Computed values

Task: estimate the GGA-PBE result for monoclinic FeTeS (001) (P21/c) (8.9 Å thick layer) (remark: doubtful).
Answer: surface energy per unit area 0.4 J/m^2

Task: estimate the SevenNet-0 (machine-learned potential) result for orthorhombic CsRbO2 (100) (Imm2) (6.3 Å thick layer).
Answer: surface energy per unit area 0.3 J/m^2

Q: What does GGA-PBE give for the (111) surface of L12 TaCo3 (Pm-3m) (10.4 Å film)?
A: The density of states within about 0.2 eV of the Fermi energy is 1.358 states/eV per atom.

Task: estimate the PET-MAD-S 1.6 (machine-learned potential) result for tetragonal Si3GeSn2 (100) (I-4m2) (H-terminated 4.1 Å slab).
Answer: surface energy referenced to the bulk and molecular H2 0.334 J/m^2

Task: estimate the GGA-PBE result for a neutral niobium monovacancy in orthorhombic NbTi3Si4 (Pmmm) (relative to the pure elements, supercell of 32 atoms).
Answer: E_f 1.6 eV

Q: What does LDA give for a (11-20) film of GaAlN2 (about 8 Å thick)?
A: The E_vac − E_VBM is 5.8 eV.

Q: What does LDA give for triclinic BiSb3S2Te4 (P1)?
A: The calculated energy of the lowest unoccupied state relative to the highest occupied state is 0.080 eV.

Task: estimate the r²SCAN result for a sheet of NiO8ICl (R3) (1 layer).
Answer: magnetic moment per atom 0.2 μ_B/atom